cubic BP, Zr replacing B, charge +1, Zr relaxed off the site by r²SCAN => Zr displacement from the ideal lattice site 0.88 Å
4H-SiC (space group P63mc), Zr on C's site, 4H polytype, quasi-cubic (k) C site, charge +2, Zr relaxed off the site by r²SCAN => Zr displacement from the ideal lattice site 0.96 Å
zinc indium gallium oxide (ZnInGaO4) (space group #160), Zr replacing In, ordered model, charge +1 by r²SCAN => Zr displacement from the ideal lattice site 0.21 Å
zinc oxide (ZnO), Zr replacing Zn, charge +2 by r²SCAN => Zr displacement from the ideal lattice site 0.09 Å